Computed values

[r2SCAN+rVV10] (001)-oriented tetragonal P4mm PbTiO3 sandwiched between SrO-terminated SrRuO3(001) (bottom) and Al(001) (top), with the electrodes shorted, 17 cation planes thick, ending in TiO2, cubic perovskite SrRuO3 and fcc Al strained to fit the film, abrupt single-domain model, polarized away from the top interface, reached by spontaneous reversal from the opposite polarity, planes counted from the interface that the polarization points away from (remark: not checked against measurements; an electrode reconstructed): out-of-plane polar cation-anion offset in cation plane 13 = 0.30 Å, out-of-plane polar cation-anion offset in cation plane 14 = 0.39 Å, out-of-plane polar cation-anion offset in cation plane 15 = 0.28 Å, out-of-plane polar cation-anion offset in cation plane 16 = 0.34 Å, out-of-plane polar cation-anion offset in cation plane 17 = 0.21 Å